Calculated properties

At the r²SCAN+U level, Lu7MgW4O24 (space group P1) shows a K0 of 168 GPa.
According to r²SCAN, TlYSe2 (space group R-3m) has a K0 of 43 GPa.
At the r²SCAN+U level, Ni3O4 (space group Cmmm) shows a K0 of 165 GPa.
According to r²SCAN, tetragonal ordered ZnGa2GeAs0.8P3.2 (space group #82) has a K0 of 83 GPa.